Task: estimate the LDA on r2SCAN+rVV10 geometries result for a freestanding (101)-oriented HfO₂ thin film 8 cation layers thick, cut from the ferroelectric orthorhombic Pca2_1 phase (polar axis c, at -3% biaxial strain, bare, faces named by its polarization as cut) (remark: not checked against measurements).
Answer: energy of the corresponding bulk at the same strain with respect to unstrained monoclinic (P21/c) bulk 91.5 meV per cation

Task: estimate the one-shot HSE06 on r2SCAN+rVV10 orbitals and geometries result for a freestanding (101)-oriented ZrO₂ thin film 8 cation layers thick, cut from the ferroelectric orthorhombic Pca2_1 phase (polar axis c, at -1.5% biaxial strain, bare, faces named by its polarization as cut) (remark: not checked against measurements).
Answer: energy of the corresponding bulk at the same strain with respect to unstrained monoclinic (P21/c) bulk 78.3 meV per cation

Q: What does r2SCAN on r2SCAN+rVV10 geometries give for a freestanding (100)-oriented Hf₀.₅Zr₀.₅O₂ thin film 6 cation layers thick, cut from the ferroelectric orthorhombic Pca2_1 phase (polar axis c, Hf and Zr in alternate planes, at +3% biaxial strain, bare) (remark: not checked against measurements)?
A: The energy of the corresponding bulk at the same strain with respect to unstrained monoclinic (P21/c) bulk is 126.1 meV per cation.